Calculated properties

## underdense amorphous InGaZnO4 of density 5.24 g/cm³, O atom (bonded to 3 In and 1 Ga; 3.60 Å from the defect) at interstitial H (charge -1; as a hydroxyl; nearest metals Zn at 2.4 Å, In at 2.7 Å, Zn at 2.8 Å, In at 2.9 Å and In at 2.9 Å)
HSE06 on r²SCAN geometries results
remark: such values missed their lab check; a learned potential made the glass; it may ionize in a larger cell; metals trap two of the electrons, and in HSE06 such forms are almost never as stable as charge +1
¹⁷O quadrupolar coupling constant C_Q: -2.59 MHz